First-principles data

| Compound | Symmetry | Functional | Remark | Result | measured |
|---|---|---|---|---|---|
| cubic ZnTe | - | r2SCAN+rVV10 and r2SCAN | signs depend on the cell's orientation | piezoelectric modulus e14 -0.06 C/m² | piezoelectric coefficient e14 = 0.027 C/m² (sphalerite) |
| Cu3PSe3S | Cm, No. 8 | DFT (r2SCAN) | signs depend on the cell's orientation | piezoelectric modulus e31 0.03 C/m²; piezoelectric modulus e32 0.01 C/m²; piezoelectric modulus e33 0.05 C/m²; piezoelectric modulus e35 0.00 C/m² | - |
| monoclinic Ga2S3 | Cc, No. 9 | DFT (r2SCAN) | signs depend on the cell's orientation | piezoelectric modulus e31 -0.11 C/m²; piezoelectric modulus e32 -0.16 C/m²; piezoelectric modulus e33 0.10 C/m²; piezoelectric modulus e35 -0.09 C/m² | - |
| Hg3AsS4Cl | P6_3mc, No. 186 | DFT (r2SCAN) | signs depend on the cell's orientation | piezoelectric modulus e15 0.05 C/m²; piezoelectric modulus e31 0.12 C/m²; piezoelectric modulus e33 0.26 C/m² | - |
| Al2Bi2Ag2S3Cl8 | P-62c, No. 190 | r2SCAN+rVV10 and r2SCAN | signs depend on the cell's orientation | piezoelectric modulus e11 0.08 C/m² | - |
| In2TeO6 | P321, No. 150 | DFT (r2SCAN) | signs depend on the cell's orientation | piezoelectric modulus e11 0.16 C/m²; piezoelectric modulus e14 -0.12 C/m² | - |
| C5H4MgN2O5 | P21 | r2SCAN+rVV10 and r2SCAN | signs depend on the cell's orientation | piezoelectric modulus e34 -0.01 C/m²; piezoelectric modulus e36 -0.02 C/m² | - |
| AlScCa2S5 | Cmc2_1, No. 36 | DFT (r2SCAN) | signs depend on the cell's orientation | piezoelectric modulus e15 0.29 C/m²; piezoelectric modulus e24 0.19 C/m²; piezoelectric modulus e31 0.36 C/m²; piezoelectric modulus e32 0.21 C/m²; piezoelectric modulus e33 0.86 C/m² | - |
| Cu2Bi2O2TeS | P4mm, No. 99 | DFT (r2SCAN) | signs depend on the cell's orientation | piezoelectric modulus e15 0.81 C/m²; piezoelectric modulus e31 0.85 C/m²; piezoelectric modulus e33 1.50 C/m² | - |
| TaMnMg2O6 | P1, No. 1 | r2SCAN+U and HSE06 | signs depend on the cell's orientation | piezoelectric modulus e31 0.26 C/m²; piezoelectric modulus e32 0.44 C/m²; piezoelectric modulus e33 -0.83 C/m²; piezoelectric modulus e34 -0.62 C/m²; piezoelectric modulus e35 0.07 C/m²; piezoelectric modulus e36 0.08 C/m² | - |
| MgBeTe2 | P-4m2 | r2SCAN+rVV10 and r2SCAN | signs depend on the cell's orientation | piezoelectric modulus e15 -0.07 C/m²; piezoelectric modulus e31 0.05 C/m² | - |
| Ag2IF·H2O | P2_1, No. 4 | r2SCAN+rVV10 and r2SCAN | signs depend on the cell's orientation | piezoelectric modulus e34 0.05 C/m²; piezoelectric modulus e36 0.05 C/m² | - |
| K3VO10S2 | P2_1, No. 4 | DFT (r2SCAN) | signs depend on the cell's orientation | piezoelectric modulus e34 -0.01 C/m²; piezoelectric modulus e36 -0.11 C/m² | - |
| InZnF4 | P1, No. 1 | DFT (r2SCAN) | signs depend on the cell's orientation | piezoelectric modulus e31 0.02 C/m²; piezoelectric modulus e32 0.13 C/m²; piezoelectric modulus e33 0.06 C/m²; piezoelectric modulus e34 0.04 C/m²; piezoelectric modulus e35 -0.09 C/m²; piezoelectric modulus e36 -0.06 C/m² | - |
| Mg2AsO4F | Cc, No. 9 | DFT (r2SCAN) | signs depend on the cell's orientation | piezoelectric modulus e11 -0.20 C/m²; piezoelectric modulus e12 -0.25 C/m²; piezoelectric modulus e13 0.05 C/m²; piezoelectric modulus e15 -0.09 C/m²; piezoelectric modulus e24 0.00 C/m²; piezoelectric modulus e26 -0.09 C/m² | - |
| ZrCu2BaS4 | I222, No. 23 | DFT (r2SCAN) | signs depend on the cell's orientation | piezoelectric modulus e14 0.30 C/m²; piezoelectric modulus e25 -0.40 C/m²; piezoelectric modulus e36 -0.11 C/m² | - |
| Cd3TeS2 | Fdd2, No. 43 | r2SCAN+rVV10 and r2SCAN | signs depend on the cell's orientation | piezoelectric modulus e15 -0.24 C/m²; piezoelectric modulus e24 0.25 C/m²; piezoelectric modulus e31 -0.21 C/m²; piezoelectric modulus e32 0.24 C/m²; piezoelectric modulus e33 0.02 C/m² | - |
| CdAg4Si2S7 | Cc, No. 9 | DFT (r2SCAN) | signs depend on the cell's orientation | piezoelectric modulus e31 0.16 C/m²; piezoelectric modulus e32 -0.20 C/m²; piezoelectric modulus e33 -0.23 C/m²; piezoelectric modulus e35 0.30 C/m² | - |
| AlFeSm3S7 | P6_3, No. 173 | r2SCAN and PBEsol+U | signs depend on the cell's orientation | piezoelectric modulus e14 -0.04 C/m²; piezoelectric modulus e15 0.11 C/m²; piezoelectric modulus e31 0.06 C/m²; piezoelectric modulus e33 -1.12 C/m² | - |
| Zn2CdTe3 | Cc, No. 9 | r2SCAN+rVV10 and r2SCAN | signs depend on the cell's orientation | piezoelectric modulus e11 -0.01 C/m²; piezoelectric modulus e12 0.01 C/m²; piezoelectric modulus e13 0.01 C/m²; piezoelectric modulus e15 0.00 C/m²; piezoelectric modulus e24 -0.01 C/m²; piezoelectric modulus e26 0.01 C/m² | - |
| Cd5(BO3)3Cl | Cm | DFT (r2SCAN) | signs depend on the cell's orientation | piezoelectric modulus e31 0.64 C/m²; piezoelectric modulus e32 1.25 C/m²; piezoelectric modulus e33 -0.28 C/m²; piezoelectric modulus e35 -0.23 C/m² | - |
| C3H5CdNO2S | P212121 | r2SCAN+rVV10 and r2SCAN | signs depend on the cell's orientation | piezoelectric modulus e14 0.09 C/m²; piezoelectric modulus e25 -0.02 C/m²; piezoelectric modulus e36 0.06 C/m² | - |
| CaSc2HfS6 | R3 | DFT (r2SCAN) | signs depend on the cell's orientation | piezoelectric modulus e11 -0.20 C/m²; piezoelectric modulus e14 0.07 C/m²; piezoelectric modulus e15 -0.13 C/m²; piezoelectric modulus e22 -0.05 C/m²; piezoelectric modulus e31 -0.07 C/m²; piezoelectric modulus e33 0.15 C/m² | - |
| NaAlP2S6 | Fdd2 | DFT (r2SCAN) | signs depend on the cell's orientation | piezoelectric modulus e15 -0.06 C/m²; piezoelectric modulus e24 0.07 C/m²; piezoelectric modulus e31 -0.07 C/m²; piezoelectric modulus e32 0.06 C/m²; piezoelectric modulus e33 0.10 C/m² | - |
| TiFeBi2O6 | P1, No. 1 | r2SCAN+U and HSE06 | signs depend on the cell's orientation | piezoelectric modulus e11 0.71 C/m²; piezoelectric modulus e12 1.07 C/m²; piezoelectric modulus e13 -0.22 C/m²; piezoelectric modulus e14 0.66 C/m²; piezoelectric modulus e15 2.60 C/m²; piezoelectric modulus e16 1.88 C/m² | - |
| Zn3MnFe8O16 | P-4m2 | r2SCAN+U and HSE06 | signs depend on the cell's orientation | piezoelectric modulus e15 0.09 C/m²; piezoelectric modulus e31 0.10 C/m² | - |
| Co2NbScSb2 | Pmn2_1, No. 31 | DFT (r2SCAN) | signs depend on the cell's orientation | piezoelectric modulus e15 0.66 C/m²; piezoelectric modulus e24 -0.48 C/m²; piezoelectric modulus e31 0.69 C/m²; piezoelectric modulus e32 -0.46 C/m²; piezoelectric modulus e33 0.13 C/m² | - |
| Ag2CdSiTeSe3 | Cm | r2SCAN+rVV10 and r2SCAN | signs depend on the cell's orientation | piezoelectric modulus e31 0.19 C/m²; piezoelectric modulus e32 -0.19 C/m²; piezoelectric modulus e33 0.02 C/m²; piezoelectric modulus e35 -0.03 C/m² | - |
| ZnMgS2 | I-42d, No. 122 | DFT (r2SCAN) | signs depend on the cell's orientation | piezoelectric modulus e14 0.22 C/m²; piezoelectric modulus e36 0.25 C/m² | - |
| K2ReH9 | P-62m | DFT (r2SCAN) | signs depend on the cell's orientation | piezoelectric modulus e11 0.15 C/m² | - |
| LaP2 | Cc, No. 9 | DFT (r2SCAN) | signs depend on the cell's orientation | piezoelectric modulus e31 -0.08 C/m²; piezoelectric modulus e32 0.11 C/m²; piezoelectric modulus e33 -0.08 C/m²; piezoelectric modulus e35 -0.09 C/m² | - |
| Na3GdC3O9 | Ama2, No. 40 | r2SCAN and HSE06 | signs depend on the cell's orientation | piezoelectric modulus e15 -0.09 C/m²; piezoelectric modulus e24 -0.21 C/m²; piezoelectric modulus e31 -0.16 C/m²; piezoelectric modulus e32 -0.23 C/m²; piezoelectric modulus e33 0.09 C/m² | - |